First-principles data

[r²SCAN] IrSi (iridium monosilicide) (Pnma), freestanding 1.26 nm thick membrane with (001) surface orientation, made, 16 atomic layers thick, Si surface and Ir subsurface layers on each side, 0.89 Å apart before relaxation (remark: this method missed its lab check on elements' work functions): work function = 4.89 eV
[HSE06 at r2SCAN's lattice] bixbyite scandium oxide, nitrogen-for-oxygen substitution, q = -1, point group C1: interatomic distance d_N–Sc from the defect N, averaged over 4 adjacent Sc atoms = 2.065 Å
[r2SCAN+rVV10] (101)-oriented alpha-cristobalite SiO2 with a silanol number of 4.9 OH/nm2 (all single silanols), reaction O-H* + Al2Me6 → O-Al2Me5* + CH4 (first ligand exchange), 1.63 nm² surface cell: Al–O interatomic distance for the new bond in the product structure = 1.75 Å
[optB88-vdW//rev-vdW-DF2] adsorbed CHCHCHC splitting into adsorbed CHCHC and CH on θ-CuAl2(101) (Al/Cu-terminated) (remark: not checked against measurements): ΔE_rxn (species adsorbed separately) = 0.32 eV
[LC-ωPBE-D3(BJ)/SMD//B3LYP-D4] water-induced rupture of the Ge–Ge bond in the model germanium cluster Ge(OH)3-GeH3 with the aid of NH3 in aqueous medium, with 3 extra explicit water molecules and 1 M etchant, via an associative route (remark: this method missed its lab check): ΔG(separated reactants → product complex) at 25 °C = 31.5 kJ mol⁻¹
[RPBE//rev-vdW-DF2] reaction Ir(EtCp)(chd)* → Ir(chd)* + (EtCp)* on Ir(111) precovered with 3.7 NH per nm², 1.61 nm² cell, chd: 1,3-cyclohexadiene (remark: the layer has a lower arrangement that the search missed; the search may have missed a lower arrangement of the layer; any barrier to entering the layer is left out; DFT didn't follow the whole path; the saddle is mainly another motion than the bond's breaking): TS energy vs. gas-phase reactant = 2.82 eV
[r2SCAN+rVV10] β-Si3N4(0001) slab covered with 6.0 F/nm² and 6.0 NH/nm², etch step (*N)2SiF2 + HF(g) + HF(g) → (*N)SiF3 + *NH + HF(g) (HF breaking the Si-N back bond, with a second HF as the proton's relay; once the site has reacted with 1 HF; the site also has a dative bond to *NH2), 1.50 nm² supercell (remark: this method missed its lab check on barriers; a higher saddle may lie on the way; a lower path may exist): activation energy Ea with respect to the adsorbed reactant state = 1.44 eV, E(TS) − E(separated reactants) = 0.25 eV
[r2SCAN+rVV10 with HSE06 band edges] Bi3SbTe6 (R-3m), tin-for-tellurium substitution, ordered alloy, Wyckoff 6c, site NN: 3 Bi, d_avg = 3.07 Å (remark: a further charge may be stable; this method missed its lab check): lowest stable charge state = -2 e